First-principles data

formula  symmetry  system  theory  remark  result
beryllium silicon nitride (BeSiN2)  Pmc2_1, #26  -  an optimally tuned hybrid  -  calculated band gap E_g 7.25 eV
Li3MnAl3O7  R3m, #160  -  r2SCAN+U  -  E_form -2.84 eV atom⁻¹
CrIrO5  C2, #5  -  r²SCAN  -  E_form -1.25 eV atom⁻¹
Ta2Ni8Cu2Zn5Al3  P4/mmm, #123  -  r²SCAN  -  mean atomic volume 12.5 Å³ per atom
La10ThCoNiSb11  P1  -  r²SCAN  with spin-orbit coupling  energy above the lowest-energy combination of other phases 61 meV per atom
Fe2GaCrO6  Cm, #8  -  r2SCAN+U  -  energy gain ΔE of the spin-spiral (SS) state vs. the lowest collinear state 5.8 meV per magnetic atom; spin-spiral twist rate q 296 ° per nm; spin-spiral period 12 Å; canting angle from collinear alignment of the spin spiral's closest spins that rotate relative to each other 90 deg
ZnMn3O4  I-42m, #121  -  r2SCAN+U  -  maximum local magnetic moment 3.99 μ_B; magnetization 0.00 T; energy advantage of parallel spin alignment over the best alternative arrangement -129 meV per magnetic atom
Nb2Rh2B3  Cmcm, #63  -  r²SCAN  -  density 8.87 g cm⁻³; energy above the lowest-energy combination of other phases 131 meV per atom; cohesive energy of the solid 6.60 eV atom⁻¹; electronic DOS g(E_F) 0.45 per eV per atom
CuWF8  P2_1, #4  -  r2SCAN+rVV10  -  density 4.98 g cm⁻³; energy above the lowest-energy combination of other phases 15 meV per atom; cohesive energy of the solid 4.54 eV atom⁻¹
La2HfO5  C2/c  -  r²SCAN  -  shear modulus G 70 GPa; modulus of elasticity 179 GPa
α-strontium hafnium selenide  -  -  DD-r2SCANH with spin-orbit coupling  -  calculated band gap E_g 1.73 eV
2H-vanadium diselenide  P6_3/mmc, #194  -  r2SCAN+rVV10  -  calculated band gap E_g 0.36 eV
V4SiO10  P4_2/m, #84  -  r2SCAN+U  -  density 4.62 g cm⁻³; energy above the lowest-energy combination of other phases 63 meV per atom
Al2W3O12  Pbcn  -  r2SCAN+U  -  E_form -2.53 eV atom⁻¹
Ge3Si  P3m1  -  r²SCAN  -  calculated E_g^dir 0.34 eV
MgTaO3  P-1, #2  -  r²SCAN  -  mean atomic volume 11.1 Å³ per atom
Hg2TeI2  I-42d, #122  -  r2SCAN+rVV10  -  mean atomic volume 39.0 Å³ per atom
YCoGe  P4/nmm  -  r²SCAN  -  density 6.56 g cm⁻³; cohesive energy of the solid 4.89 eV atom⁻¹; electronic DOS g(E_F) 0.323 per eV per atom
Nd2Cu3O6  C2/m, #12  -  r2SCAN+U  4f moments left out  net magnetic moment μ 0.00 Bohr magnetons per atom
Sc4Si3  P-31m, #162  -  r²SCAN  -  mean atomic volume 19.0 Å³ per atom
YMnScS4  Imma, #74  (211) face  r²SCAN  -  surface energy per unit area 0.75 J/m^2
Zn3Fe2GeS8  P-421c  -  HSE06  -  calculated band gap E_g 2.15 eV
FeScTaO5  P2_1, #4  -  r2SCAN+U  -  calculated band gap E_g 2.55 eV
K2P7I11  P1  -  HSE06  -  calculated E_g^dir 2.49 eV; calculated band gap including spin-orbit coupling 2.30 eV
RePdP2  C2/m, #12  -  r2SCAN+rVV10  -  calculated band gap E_g 0.00 eV
BiGeSe4  Pbcn, #60  -  r2SCAN+rVV10  -  mean atomic volume 27.7 Å³ per atom
FeGeVO5  C2/c, #15  -  r2SCAN+U  -  maximum local magnetic moment 3.98 μ_B; magnetization 0.37 T; energy advantage of parallel spin alignment over the best alternative arrangement -92 meV per magnetic atom
wurtzite mercury sulfide  -  -  r2SCAN+rVV10  -  net magnetic moment μ 0.00 Bohr magnetons per atom
Sc2GeSe5  Pmm2, #25  -  r2SCAN+rVV10  -  E_form -1.31 eV atom⁻¹
GaHfN2  P2/m, #10  -  r²SCAN  -  density 9.37 g cm⁻³; cohesive energy of the solid 5.94 eV atom⁻¹; electronic DOS g(E_F) 0.136 per eV per atom
OsSb2O6  P-1, #2  -  r²SCAN  -  E_form -1.32 eV atom⁻¹
Hf2Mn4Al3C3  Cmcm, #63  j: 0.95, double counting: fixed, bands: r2scan, kelvin: 600  r2SCAN+DMFT at 600 K with J = 0.95 eV and a fixed double counting  -  minimum of the magnetic-ion character at the VBM and at the CBM (DMFT, 0 if gapless or if the gap is set by a wide band) 0.00 %